First-principles data

formula & system & functional & result \\
\hline
gas-phase oxidative addition Ir(MeCp) + CH3CH2I → Ir(C2H5)(MeCp)I & - & ωB97X-D3(BJ) & Hirshfeld charge of Ir in the first reactant 0.03 e; separation between the C and I atoms of the second reactant's reacting bond 2.13 Å; Mayer bond index for the C-I bond that reacts in the second reactant 1.03; Hirshfeld stockholder charge on the C atom where the second reactant reacts -0.08 e \\
gas-phase H2O activation by Ir(CH2CHCH2)(CO)3 through oxidative addition to yield IrH(CH2CHCH2)(OH)(CO)3 & - & ωB97X-D3(BJ) & Hirshfeld charge of Ir in the first reactant 0.07 e; separation between the O and H atoms of the second reactant's reacting bond 0.96 Å; Mayer bond index for the O-H bond that reacts in the second reactant 1.00; q_Hirshfeld(O) in reactant 2 -0.33 e \\
gas-phase oxidative addition Ir(MeCp) + SiH2Cl2 → IrH(SiHCl2)(MeCp) & - & ωB97X-D3(BJ) & Hirshfeld charge of Ir in the first reactant 0.03 e; separation between the Si and H atoms of the second reactant's reacting bond 1.47 Å; Mayer bond index for the Si-H bond that reacts in the second reactant 0.94; q_Hirshfeld(Si) in reactant 2 0.35 e \\
gas-phase Si2H6 activation by Ir(CH2CHCH2)(CO)2 through oxidative addition to yield Ir(CH2CHCH2)(SiH3)2(CO)2 & - & ωB97X-D3(BJ) & Hirshfeld charge of Ir in the first reactant 0.00 e; reactive silicon–silicon bond length in the second reactant 2.33 Å; Mayer bond order for the Si-Si bond of the second reactant that undergoes reaction 0.95; Hirshfeld stockholder charge on the Si atom where the second reactant reacts 0.2 e \\
formation of [Ir(SiH3)2(acac)(CO)2] by gas-phase oxidative addition of Si2H6 to [Ir(acac)(CO)2] & acac: acetylacetonate & ωB97X-D3(BJ) & Hirshfeld charge of Ir in the first reactant 0.09 e; reactive silicon–silicon bond length in the second reactant 2.33 Å; Mayer bond order for the Si-Si bond of the second reactant that undergoes reaction 0.95; Hirshfeld stockholder charge on the Si atom where the second reactant reacts 0.2 e \\
gas-phase oxidative addition IrCp(CO) + SiH4 → IrH(SiH3)Cp(CO) & - & ωB97X-D3(BJ) & Hirshfeld charge of Ir in the first reactant 0.03 e; separation between the Si and H atoms of the second reactant's reacting bond 1.48 Å; Mayer bond index for the Si-H bond that reacts in the second reactant 0.96; q_Hirshfeld(Si) in reactant 2 0.29 e \\
the gas-phase oxidative addition Ir(CH2CHCH2)(CO)3 + NH3 → IrH(CH2CHCH2)(NH2)(CO)3 & - & ωB97X-D3(BJ) & Hirshfeld charge of Ir in the first reactant 0.07 e; separation between the N and H atoms of the second reactant's reacting bond 1.01 Å; Mayer bond index for the N-H bond that reacts in the second reactant 1.00; q_Hirshfeld(N) in reactant 2 -0.33 e \\
gas-phase SiH2Cl2 activation by Ir(CH2CHCH2)(CO)2 through oxidative addition to yield Ir(CH2CHCH2)(SiH2Cl)Cl(CO)2 & - & ωB97X-D3(BJ) & Hirshfeld charge of Ir in the first reactant 0.00 e; separation between the Si and Cl atoms of the second reactant's reacting bond 2.04 Å; Mayer bond index for the Si-Cl bond that reacts in the second reactant 1.18; q_Hirshfeld(Si) in reactant 2 0.35 e \\
gas-phase oxidative addition IrCp + SiH4 → IrH(SiH3)Cp & - & ωB97X-D3(BJ) & Hirshfeld charge of Ir in the first reactant 0.05 e; separation between the Si and H atoms of the second reactant's reacting bond 1.48 Å; Mayer bond index for the Si-H bond that reacts in the second reactant 0.96; q_Hirshfeld(Si) in reactant 2 0.29 e \\
formation of [IrH(SiH3)(acac)(CO)2] by gas-phase oxidative addition of SiH4 to [Ir(acac)(CO)2] & acac: acetylacetonate & ωB97X-D3(BJ) & Hirshfeld charge of Ir in the first reactant 0.09 e; separation between the Si and H atoms of the second reactant's reacting bond 1.48 Å; Mayer bond index for the Si-H bond that reacts in the second reactant 0.96; q_Hirshfeld(Si) in reactant 2 0.29 e \\